Computed values

Cr3Si-type AlMo3 by rev-vdW-DF2 -> volume 15.2 Å³/atom
Ni-substituted CoSi2(111) (Si-terminated, one Si → Ni, site depth 6.1 Å) by BEEF-vdW on rescaled rev-vdW-DF2 geometries (remark: the same calculation in rev-vdW-DF2 missed its lab check on pure metals; the thin clean slab is slightly more stable with its upper planes slid) -> substitution energy (Ni taken from ferromagnetic solid Ni, Si returned to solid Si) 0.65 eV
reaction Ti(CH2)* → Ti* + CH2* on Al-terminated γ-TiAl(110) by optB88-vdW//rev-vdW-DF2 (remark: the same calculation in rev-vdW-DF2 missed its lab check; the saddle has no imaginary mode on a rigid slab; the barrier may be too low, as DFT didn't follow the whole path) -> activation barrier from the adsorbed reactant 0.91 eV
InGaZnO4 (amorphous, quench rate = 3 K/ps), Ga atom (bonded to 4 O at 1.84 to 1.87 Å), pristine structure from quench run 3 by r2SCAN with semicore states (remark: such values missed their lab check; a learned potential made the glass; the sign means little, as η is near 1) -> quadrupole coupling C_Q of ⁷¹Ga -16.2 MHz
Al2Au (Fm-3m), C bound to the Al vacancy, C with 4 Al and 1 Au neighbors, host Au shifted to off-lattice positions by r2SCAN (remark: not checked against measurements) -> binding energy of interstitial C to the vacancy (positive if they attract, without zero-point energy) 1.33 eV, binding energy of interstitial C to the vacancy (positive if they attract, with zero-point energy) 1.35 eV
α-quartz SiO2(0001) with a silanol number of 9.7 OH/nm² (all geminal), etch step (*O)Si(OH)3 + H3PO4(g) → *OH + Si(OH)3(OPO(OH)2)(g) (H3PO4 breaking the last Si-O back bond; once the site has reacted with 1 H2O), 1.44 nm² supercell by transition-state theory on HSE06-D3(BJ)//r2SCAN+rVV10 with a ωB97M-V cluster correction (remark: r2SCAN+rVV10 missed its lab check on barriers; a barrierless path may exist; a higher saddle may lie on the way; the products lie above the transition state) -> log10 of the rate of crossing the barrier in s⁻¹ (from the gas at 1 Torr, per free site, 250 °C) -6.1, log10 of the rate of crossing the barrier in s⁻¹ (from the gas at 1 Torr, per free site, 600 °C) -4.6, log10 of the rate constant of crossing the barrier in s⁻¹ (from the adsorbed state, 25 °C) -14.4, log10 of the rate constant of crossing the barrier in s⁻¹ (from the adsorbed state, 250 °C) -3.7, log10 of the rate constant of crossing the barrier in s⁻¹ (from the adsorbed state, 600 °C) 2.0
(2 × 2) reconstruction of H-covered InP(001), reaction P2(g) → P2* (adsorption of a growth species), one H on each dimer, 1.39 nm² cell by HSE06-D3(BJ)//r2SCAN+rVV10 (remark: not checked against measurements) -> adsorption energy (negative if bound) -1.04 eV
the fcc Cu(111) / 3 N atoms per nm² / fcc Cu(111) junction, listed from the bottom up, close-packed rows parallel, the two leads aligned by LAK + Landauer transport (remark: the same calculation in r2SCAN missed its lab check on sharp joins of pure metals; an idealized interface) -> specific resistance 0.560 fΩ m², mean electron reflection probability 38.5 %, Landauer conductance per area 0.6875 ×10¹⁵ S/m²
H-terminated Si(100)-(2×1), one H per surface dimer atom, TiI4 adsorbed, 1.18 nm² supercell, gas pressure 10 Pa by transition-state theory on rev-vdW-DF2//r2SCAN+rVV10 (remark: not checked against measurements) -> log10 of the equilibrium fractional coverage by the intact molecule, ignoring reactions (250 °C) -9.9
interstitial H in a stack of amorphous HfO2 sandwiched between W(110) electrodes, with an excess of 6.2 O per nm², interface 1, 7.9 Å from the electrode's outermost plane, within the amorphous HfO2, 8.8×10¹³ per cm² by r2SCAN (remark: one site in one model) -> charge state at the electrode's Fermi level -1 e, number of Bader electrons that the electrode gains from the defect -0.38, Bader charge of the H atom -0.54 e, length of the H atom's shortest bond, to Hf 1.95 Å
single Pt adatom on a MoS2 monolayer by r2SCAN+rVV10 (remark: this method missed its lab check on metal adatoms) -> adsorption energy from the free atom (negative if bound) -3.106 eV
the aqueous cleavage of the Si-O bond of Si(OH)3-OSi(OH)F2 (a cluster model of SiO2) by HF2⁻, 3 further explicit waters, etchant at 1 mol/L, associative path by LC-ωPBE-D3(BJ)/SMD//B3LYP-D4 (remark: this method missed its lab check) -> Gibbs energy barrier at 25 °C (largest rise from the reactants or any minimum reached first) 39.5 kJ/mol, log10 of the Eyring rate per bond in s⁻¹ (25 °C, 1 mol/L of etchant) 5.9
aqueous conversion of [TaO(C2H4NO2)2(OH)(H2O)] (distorted pentagonal bipyramidal, singlet, ligand bound by 2 amine N and 2 carboxyl O) to [TaO(C2H4NO2)2(OH)] (octahedral, singlet, ligand bound by 2 amine N and 2 carboxyl O), balanced by liquid water; ligand, in any protonation state: glycinate by r2SCAN-D4/SMD//B3LYP-D4 with no outer waters (remark: not checked against measurements) -> standard Gibbs energy change at 25 °C 14.1 kJ/mol
single gas-phase pair of neutral Xe and W atoms, lowest-energy state found, with respect to the isolated atoms by scalar-relativistic ωB97M-V (remark: not checked against measurements; lacks spin-orbit coupling, which matters here) -> interaction energy (2 Å apart) 6.310 eV, interaction energy (2.2 Å apart) 2.846 eV, interaction energy (2.4 Å apart) 1.319 eV, interaction energy (2.6 Å apart) 0.672 eV, interaction energy (2.8 Å apart) 0.299 eV, interaction energy (3 Å apart) 0.133 eV
reaction Mo(CH2CHCH2)Cp(CO)2* + O* → Mo(CH2CHCH2)(CO)2* + cyclo[CH(O)CHCHCHCH]* on Mo(110) by r2SCAN+rVV10//rev-vdW-DF2 (remark: the same calculation in rev-vdW-DF2 missed its lab check; the saddle is only one stage's, and another may be higher; DFT didn't follow the whole path) -> activation barrier from the separately adsorbed reactants 3.66 eV
solid Al(C9H11F6N2O)(Me)2 (C9H11F6N2O has SMILES CN(C)CCN=C(C=C([O-])C(F)(F)F)C(F)(F)F), ordered P21/c representation of a disordered molecular crystal, 4-formula-unit primitive cell, hypothetically packed as in the analogous In compound by rev-vdW-DF2 -> shortest intermolecular Al-C contact 3.96 Å
O dangling bond (backed by two Hf) with F in place of the O near the interface of amorphous HfO2 on monolayer WSe2, at a depth of 1.1 Å in amorphous HfO2 from interface 1 by r2SCAN+rVV10 (remark: one site in one model; not checked against measurements) -> passivation reaction energy (negative if exothermic) exchanging atoms with F2 molecules and O2 molecules (Fermi level at mid-gap of monolayer WSe2) -1.24 eV
bare (10-10) face of ruthenium, reaction BuSH → SBu* + H* (by S-H scission; BuSH = butanethiol), 0.92 nm² supercell, gas pressure 10 Pa by transition-state theory on rev-vdW-DF2//r2SCAN+rVV10 (remark: this method missed its lab check on sticking probabilities; an upper limit; its electronic state is in doubt; no saddle was found; r2SCAN+rVV10's magnetism here may be an artefact) -> log10 of the net rate per site in s⁻¹, ignoring competing reactions (150 °C) 4.4, log10 of the net rate per site in s⁻¹, ignoring competing reactions (250 °C) 4.4, log10 of the net rate per site in s⁻¹, ignoring competing reactions (350 °C) 4.3, log10 of the net rate per site in s⁻¹, ignoring competing reactions (450 °C) 4.3
D022 Ga3Hf (I4/mmm), cell and coordinates from the r²SCAN meta-GGA by r2SCAN+SOC + Boltzmann transport with a constant relaxation time (remark: the same calculation in r2SCAN missed its lab check on Hall coefficients for a constant mean free path; the mean Hall coefficient's sign depends on the scattering that is assumed) -> ordinary weak-field Hall coefficient at 295 K (negative if electron-like) (field along a) -0.433 ×10⁻¹⁰ m³/C, ordinary weak-field Hall coefficient at 295 K (negative if electron-like) (field along c) 0.563 ×10⁻¹⁰ m³/C, ordinary weak-field Hall coefficient at 295 K (negative if electron-like) (averaged over directions) -0.101 ×10⁻¹⁰ m³/C
aqueous cleavage of the Si-N bond of SiCl(OH)2-NHSiH3 (a cluster model of nitride with leftover Cl) by H3PO4, extra explicit waters: 3, etchant: 1 M, mechanism: associative by PBE0-D3(BJ)/SMD//B3LYP-D4 (remark: this method missed its lab check) -> Gibbs energy of the product complex relative to the separated reactants (25 °C) -36.7 kJ/mol
SeOCl⁺ formation from gas-phase SeO2Cl (e⁻ + SeO2Cl → SeOCl⁺ + O + 2e⁻) by r2SCAN-D4//ωB97X-D3(BJ) (remark: not checked against measurements) -> thermochemical threshold energy at 0 K 12.22 eV
aqueous oxidation of the Si-Si bond of SiH(OH)-SiH2 in the ring SiH(OH)(SiH2)4 (a cluster model of amorphous silicon) by peracetic acid, 3 additional explicit water molecules, 1 M etchant, stepwise oxidation by ωB97M-V/SMD//B3LYP-D4 (remark: this method missed its lab check; the change with temperature is unreliable) -> Gibbs energy barrier at 80 °C (largest rise from the reactants or any minimum reached first) 88.8 kJ/mol, log10 of the Eyring rate per bond in s⁻¹ (80 °C, 1 mol/L of etchant) -0.3
decomposition of MoOCl4* to MoOCl3* + Cl* over silicon-terminated tetragonal MoSi2(112) with preadsorbed oxygen (12.1 atoms/nm²), 1.24 nm² surface supercell by optB88-vdW//rev-vdW-DF2 (remark: the same calculation in rev-vdW-DF2 missed its lab check on clean surfaces' barriers; the layer has a lower arrangement that the search missed; the surface itself rearranges; may include a further rebuilding of the surface; it binds differently on the clean surface; the top lies below the separated reactants or products) -> energy of the transition state less that on the clean surface, both relative to the gas 0.83 eV
the gas-phase ion-pair formation e⁻ + NiCl → Ni⁺ + Cl⁻ + e⁻ by ωB97M-V//ωB97X-D3(BJ) (remark: not checked against measurements; the double hybrid and the other functionals disagree; an electronic state is unsure) -> thermochemical threshold energy at 0 K 7.92 eV
Ge-H scission by HF (aq., Ge(SiH3)3-H cluster for SiGe), adduct-free direct pathway, 1 M etchant, 3 added explicit waters by r2SCAN-D4/SMD//B3LYP-D4 (remark: this method missed its lab check; ωB97M-V's barriers for Ge and SiGe are far above those from measured etch rates) -> Gibbs energy barrier at 25 °C (largest rise from the reactants or any minimum reached first) 134.9 kJ/mol, log10 of the Eyring rate per bond in s⁻¹ (25 °C, 1 mol/L of etchant) -10.8
hydroxylated monoclinic ZrO2 (-111) facet with 4.5 μ-OH groups per nm², surface O atom (bonded to 3 Zr, and to Hf of the adsorbate; 1.1 Å below the adsorbate-free surface's top heavy atom) beside the adsorbed product of the step O-H* + HfCl4 → O-HfCl3* + HCl, areal coverage of 0.75 per square nanometer by r2SCAN+rVV10 (remark: the product may have lower forms) -> shortest bond length O-Zr 2.16 Å, longest bond length O-Zr 2.34 Å, bond length O-Hf (to the adsorbate) 2.13 Å
amorphous AlF3 model, reaction AlH2* + F* + H2(g) → AlH3* + HF(g) at a top Al atom (originally bonded to 5 F), surface unit cell of 1.39 nm² by RPBE//r2SCAN+rVV10 (remark: not checked against measurements; a state may be metastable; one site of one small amorphous model) -> reaction energy of the ligand's uptake 1.87 eV
hydrogen interstitial (H_i) in a-In-Ga-Zn-O with In:Ga:Zn = 3:1:1, 168-atom model no. 4, E_F = E_CBM, chemical potential from ½H2 by HSE06 (remark: a learned potential made the glass; not checked against measurements; includes a lasting rearrangement of the glass) -> formation energy at the most stable site (charge -1, as a hydroxyl beside two trapped electrons) 0.71 eV
amorphous indium-zinc oxide (1:3 In:Zn), O atom (neighbours Zn at 1.92 Å (which has 3 O), Zn at 2.05 Å (4 O), Zn at 2.06 Å (4 O), In at 2.18 Å (5 O); 2.78 Å from the defect) at an O vacancy (charge +2; the missing O was bonded to 4 Zn; nearest metals Zn at 2.4 Å, Zn at 2.5 Å, Zn at 2.5 Å, Zn at 2.6 Å and Zn at 2.8 Å) by HSE06 on r2SCAN geometries (remark: such values missed their lab check; a learned potential made the glass) -> quadrupole coupling C_Q of ¹⁷O -2.33 MHz, field-gradient asymmetry η 0.29
cubic Y2O3, H interstitial (H_i), ground-state configuration along the migration path by PBEsol (remark: not checked against measurements) -> lowest principal value of the elastic dipole (positive if it expands the crystal) (charge +1, Fermi level at the valence band top) 0.0 eV, middle principal value of the elastic dipole (positive if it expands the crystal) (charge +1, Fermi level at the valence band top) 2.3 eV, highest principal value of the elastic dipole (positive if it expands the crystal) (charge +1, Fermi level at the valence band top) 4.7 eV
N_O defect in a-In-Ga-Zn-O with a cation ratio of In:Ga:Zn = 5:1:3, oxygen site, original nearest neighbors: Ga 1.79 Å, Zn 1.88 Å, In 2.10 Å by HISS (remark: a learned potential made the glass; not checked against measurements, and a related check on crystals missed; a single hole may be bound too weakly; one site in one model) -> transition level below conduction band (+1/0) 0.41 eV, transition level below conduction band (0/-1) 0.07 eV, transition level above valence band (+1/0) 2.55 eV, transition level above valence band (0/-1) 2.89 eV
gas-phase reaction TeH(SH) → Te + H2S by transition-state theory on CCSD(T)//PBE0-D3(BJ) (remark: not checked against measurements; the products need a change of spin) -> log10 of the high-pressure rate constant in s⁻¹ (200 °C) -2.3, log10 of the high-pressure rate constant in s⁻¹ (300 °C) 0.4, log10 of the high-pressure rate constant in s⁻¹ (400 °C) 2.3